r2SCAN+rVV10 gives the (110) Ba3GaSb3 surface (space group Pnma, orthorhombic) (outermost layer Ba, subsurface Sb, Ba (out of BaSb), Sb (out of BaSb), Ga, Ba, Sb, Ba, Sb, Ba, Sb and Ga) a surface energy of 0.6 J/m².
r2SCAN with HSE06 band edges gives Mg on Na's site in NaGaO2 (space group Pna21) (remark: further charges may be stable) a donor level (+/0) above Ev of 4.53 eV and a donor level (+/0) below Ec of 0.13 eV.